{"compound": "tetragonal ZnAl2SnN4", "space_group": "I-4", "method": "r2SCAN+D3(BJ)", "average electron effective mass [mₑ]": 0.23}
{"compound": "SrSnSeTe", "space_group": "Pmm2", "method": "r²SCAN", "average electron effective mass [mₑ]": 0.36}
{"compound": "Al3As2P", "space_group": "Imm2", "method": "r²SCAN", "remark": "doubtful", "average electron effective mass [mₑ]": 0.32}
{"compound": "cubic KSrHgP", "space_group": "F-43m", "method": "HLE16", "average electron effective mass [mₑ]": 0.29}